Computed values

crystal, symmetry, system, method, remark, result
Ca3YAl8, P3m1, -, DFT (r2SCAN), -, volume 21 Å³/atom
half-Heusler ZrRhBi, -, -1% isotropic strain within the (001) plane, DFT (r2SCAN), -, density 10.30 g/cm³; mean distance to the nearest neighbour 2.764 Å; shortest distance from Rh to its first shell of neighbours 2.764 Å; longest distance from Rh to its first shell of neighbours 2.764 Å; strain normal to the (001) plane 0.916 %
Cd4SSe2Te, R3m, -2% isotropic strain within the (10-10) plane, HISS, -, volume 28 Å³/atom
SrHSI, P63mc, -, DFT-LDA, doubtful: it relaxed to a cell whose proportions differ from the given one's by over 8%; without LO-TO splitting, highest zone-center phonon frequency 2515 cm-1